Simulation summary

CrIr$_5$ (#123) was studied in optB88-vdW, where its DOS near E$_F$ (about ±0.2 eV) equals 0.934 states/eV per atom.

the Y$_2$AgSe(1 1 0) surface (#63) (11.7 Å thick layer) was studied in optPBE-vdW, where its DOS near E$_F$ (about ±0.2 eV) equals 0.780 states/eV per atom.